Computed values

iron cobalt nitride FeCo$_3$N (Pm$\bar{3}$m, No. 221) by DFT-LDA (remark: without LO-TO splitting) → highest optical phonon frequency at Γ 682 cm⁻¹
scandium aluminum oxide ScAlO$_3$ (R$\bar{3}$, No. 148) by GGA-PBEsol (remark: without LO-TO splitting) → highest optical phonon frequency at Γ 724 cm⁻¹
strontium magnesium iodide Sr$_2$MgI$_6$ (C2/m, No. 12) by PET-MAD-S 1.6+D3(BJ) (machine-learned potential) (remark: without LO-TO splitting) → highest optical phonon frequency at Γ 210 cm⁻¹
TiSiC2 (Pmc21) by PET-MAD-S 1.6 (machine-learned potential) (remark: without LO-TO splitting) → highest optical phonon frequency at Γ 868 cm⁻¹
Si6H12N3OP (R3m) by rVV10 (remark: without LO-TO splitting) → highest optical phonon frequency at Γ 2217 cm⁻¹
XeF$_4$ (I4/m, No. 87), at a pressure of 4 GPa by r²SCAN+D3(BJ) (remark: without LO-TO splitting) → highest optical phonon frequency at Γ 542 cm⁻¹
intermetallic V$_6$GaFe (Pm$\bar{3}$, No. 200) by MACE-MPA-0 (machine-learned potential) (remark: without LO-TO splitting) → highest optical phonon frequency at Γ 160 cm⁻¹
indium aluminum tungsten oxide InAlW$_2$O$_8$ (P$\bar{3}$m1, No. 164) by MACE-MPA-0 (machine-learned potential) (remark: without LO-TO splitting) → highest optical phonon frequency at Γ 981 cm⁻¹
titanium cobalt silicide TiCoSi (F$\bar{4}$3m, No. 216) by SevenNet-l3i5 (machine-learned potential) (remark: without LO-TO splitting) → highest optical phonon frequency at Γ 315 cm⁻¹
LiAgSnN2 (P-4m2) by GGA-PBEsol (remark: without LO-TO splitting) → highest optical phonon frequency at Γ 571 cm⁻¹
zinc lead mercury selenide ZnPbHg$_6$Se$_8$ (Pm, No. 6) by PET-OMat-S (machine-learned potential) (remark: without LO-TO splitting) → highest optical phonon frequency at Γ 175 cm⁻¹
intermetallic MoWCo$_3$ (Cc, No. 9) by PET-OMat-S (machine-learned potential) (remark: without LO-TO splitting) → highest optical phonon frequency at Γ 325 cm⁻¹
Nb2GaAl3 (R-3m) by GGA-PBEsol (remark: without LO-TO splitting) → highest optical phonon frequency at Γ 540 cm⁻¹
magnesium cadmium zinc oxide Mg$_2$Cd$_3$ZnO$_6$ (P2/m, No. 10) by SevenNet-l3i5 (machine-learned potential) (remark: without LO-TO splitting) → highest optical phonon frequency at Γ 534 cm⁻¹
intermetallic Nb$_2$Ni (P4/nmm, No. 129) by GGA-PBEsol (remark: without LO-TO splitting) → highest optical phonon frequency at Γ 250 cm⁻¹
intermetallic Sc$_5$PdGa$_4$ (P4/mmm, No. 123) by PET-OMat-S (machine-learned potential) (remark: without LO-TO splitting) → highest optical phonon frequency at Γ 243 cm⁻¹
ZrGe4SiN8 (I-4) by PET-OMat-S (machine-learned potential) (remark: without LO-TO splitting) → highest optical phonon frequency at Γ 841 cm⁻¹
hafnium cobalt vanadium silicide Hf$_3$Co$_2$V$_2$Si$_5$ (Pmm2, No. 25) by SevenNet-0 (machine-learned potential) (remark: without LO-TO splitting) → highest optical phonon frequency at Γ 512 cm⁻¹
Mn3CeB2 (P6/mmm, hexagonal) by PET-OMat-S (machine-learned potential) (remark: without LO-TO splitting) → highest optical phonon frequency at Γ 614 cm⁻¹
rubidium potassium sodium phosphide RbKNaP (P6$_3$mc, No. 186) by GGA-PBEsol (remark: without LO-TO splitting) → highest optical phonon frequency at Γ 176 cm⁻¹
intermetallic MnInAl$_2$ (I4/mmm, No. 139) by HSE (remark: doubtful; without LO-TO splitting) → highest optical phonon frequency at Γ 235 cm⁻¹
intermetallic CaAgPb$_2$ (P4/nmm, No. 129) by HSE (remark: without LO-TO splitting) → highest optical phonon frequency at Γ 166 cm⁻¹
Ga$_3$AlSe$_3$S (P3m1, No. 156) by PET-MAD-S 1.6+D3(BJ) (machine-learned potential) (remark: without LO-TO splitting) → highest optical phonon frequency at Γ 418 cm⁻¹
strontium copper zinc arsenide Sr$_3$Cu$_2$Zn$_2$As$_4$ (P$\bar{3}$m1, No. 164) by SevenNet-l3i5 (machine-learned potential) (remark: without LO-TO splitting) → highest optical phonon frequency at Γ 168 cm⁻¹
silver mercury gallium telluride AgHg$_2$GaTe$_4$ (I$\bar{4}$2m, No. 121) by PET-OMat-S (machine-learned potential) (remark: without LO-TO splitting) → highest optical phonon frequency at Γ 180 cm⁻¹
Ba3InO (Pm-3m) by GGA-PBEsol (remark: without LO-TO splitting) → highest optical phonon frequency at Γ 145 cm⁻¹
palladium telluride PdTe (Fm$\bar{3}$m, No. 225), +1.5% biaxial strain in (001), no Poisson relaxation by r²SCAN (remark: without LO-TO splitting) → highest optical phonon frequency at Γ 138 cm⁻¹
intermetallic GdCu$_2$Al$_3$ (P6/mmm, No. 191) by PET-OMat-S (machine-learned potential) (remark: without LO-TO splitting) → highest optical phonon frequency at Γ 429 cm⁻¹
LiH$_3$NCl (P2$_1$, No. 4) by MACE-MPA-0+D3(BJ) (machine-learned potential) (remark: without LO-TO splitting) → highest optical phonon frequency at Γ 3490 cm⁻¹
Ti3MoPb2 (Cmmm) by GGA-PBEsol (remark: without LO-TO splitting) → highest optical phonon frequency at Γ 284 cm⁻¹
tin lead titanium oxide SnPbTi$_2$O$_6$ (Amm2, No. 38) by GGA-PBEsol (remark: without LO-TO splitting) → highest optical phonon frequency at Γ 692 cm⁻¹
intermetallic YZrPt$_6$ (P4/mmm, No. 123) by GGA-PBEsol (remark: without LO-TO splitting) → highest optical phonon frequency at Γ 217 cm⁻¹